DFT results

third transition state in the aqueous cleavage of the Si-O bond of Si(OH)3-OB(OH)3⁻ (a cluster model of borosilicate glass) by F⁻, 3 further explicit waters, etchant at 1 mol/L, associative path; at this point: Si-O breaks
functional: ωB97M-V/SMD//B3LYP-D4
remark: continuum solvation is poor at so high a charge
bond order (Wiberg) of the Si–O linkage to the departing fragment: 0.26
partial charge on the central Si from IAO population analysis: 1.92 e
IAO-derived partial atomic charge on the O being displaced: -0.78 e

first transition state in the aqueous cleavage of the Si-O bond of Si(OH)3-OPO(OH)2 (a cluster model of phosphosilicate glass) by F⁻, 3 further explicit waters, etchant at 1 mol/L, associative path; at this point: Si-F forms and H transfer
functional: ωB97M-V/SMD//B3LYP-D4
bond order (Wiberg) of the Si–O linkage to the departing fragment: 0.63
partial charge on the central Si from IAO population analysis: 1.92 e
IAO-derived partial atomic charge on the O being displaced: -0.98 e
Wiberg bond index (WBI) for the incipient Si–F bond: 0.23

first intermediate in the aqueous cleavage of the Si-O bond of Si(CH3)(OH)2-OSiH3 (a cluster model of a low-k organosilicate) by HF with H3PO4, 3 further explicit waters, etchant at 1 mol/L, its parts already together, associative path; at this point: adduct
functional: ωB97M-V/SMD//B3LYP-D4
bond order (Wiberg) of the Si–O linkage to the departing fragment: 0.49
partial charge on the central Si from IAO population analysis: 1.81 e
IAO-derived partial atomic charge on the O being displaced: -0.99 e
Si–F Wiberg index for the newly created bond: 0.42

second transition state in the aqueous cleavage of the Si-O bond of Si(OSiH3)(OH)2-OSiH3 (a cluster model of SiO2) by HF2⁻ with NH4⁺, 3 further explicit waters, etchant at 1 mol/L, its parts already together, associative path; at this point: H transfer
functional: ωB97M-V/SMD//B3LYP-D4
bond order (Wiberg) of the Si–O linkage to the departing fragment: 0.44
partial charge on the central Si from IAO population analysis: 1.91 e
IAO-derived partial atomic charge on the O being displaced: -0.92 e

TS1 for Si-O hydrolysis of SiF$_{3}$-OSi(OH)$_{2}$F (SiO$_{2}$ cluster model) in water, 3 further explicit waters, in pure water, associative path; at this point: Si-O forms
functional: ωB97M-V/SMD//B3LYP-D4
bond order (Wiberg) of the Si–O linkage to the departing fragment: 0.74
partial charge on the central Si from IAO population analysis: 2.09 e
IAO-derived partial atomic charge on the O being displaced: -1.02 e
Wiberg bond index (WBI) for the incipient Si–O bond: 0.23

first transition state in the aqueous cleavage of the Si-O bond of Si(OH)3-OH by HF with HCl, 3 further explicit waters, etchant at 1 mol/L, its parts already together, associative path; at this point: Si-F forms and H transfer
functional: ωB97M-V/SMD//B3LYP-D4
bond order (Wiberg) of the Si–O linkage to the departing fragment: 0.66
partial charge on the central Si from IAO population analysis: 1.91 e
IAO-derived partial atomic charge on the O being displaced: -0.86 e
Wiberg bond index (WBI) for the incipient Si–F bond: 0.25

first transition state in the aqueous cleavage of the Si-O bond of Si(OH)2-O in the ring Si(OH)2O(Si(OH)2O)3 (a cluster model of SiO2) by H3PO4, 3 further explicit waters, etchant at 1 mol/L, associative path; at this point: Si-O forms
functional: ωB97M-V/SMD//B3LYP-D4
bond order (Wiberg) of the Si–O linkage to the departing fragment: 0.66
partial charge on the central Si from IAO population analysis: 1.89 e
IAO-derived partial atomic charge on the O being displaced: -1.01 e
Wiberg bond index (WBI) for the incipient Si–O bond: 0.26

second intermediate in the aqueous cleavage of the Si-O bond of Si(OSiH3)(OH)2-OSiH3 (a cluster model of SiO2) by water (helped by HF), 3 further explicit waters, etchant at 1 mol/L, associative path; at this point: adduct
functional: ωB97M-V/SMD//B3LYP-D4
bond order (Wiberg) of the Si–O linkage to the departing fragment: 0.68
partial charge on the central Si from IAO population analysis: 1.88 e
IAO-derived partial atomic charge on the O being displaced: -1.01 e